- molybdenum disilicide in I4/mmm, Mo_Si center: r2SCAN + dilute-defect thermodynamics (remark: not checked against measurements; may not be converged with the cell's size) apparent activation energy of defect formation at 300 °C in the perfectly stoichiometric compound 5.30 eV, effective defect formation energy E_f,eff from the local Arrhenius slope of concentration at 300 °C, off-stoichiometric with 0.2 at.% excess Mo 0.00 eV, effective defect formation energy E_f,eff from the local Arrhenius slope of concentration at 300 °C, off-stoichiometric with 0.2 at.% excess Si 8.89 eV